formula  space group  functional  result
tetragonal YAsS  I4/mmm  DFT (r2SCAN)  mean Bader effective charge QB of Y 1.94 e; mean Bader effective charge QB of As -0.57 e; mean Bader effective charge QB of S -1.37 e
monoclinic Rh3Rb8O8  C2/m  r2SCAN+rVV10  mean Bader effective charge QB of Rb 0.82 e; mean Bader effective charge QB of Rh 0.68 e; mean Bader effective charge QB of O -1.07 e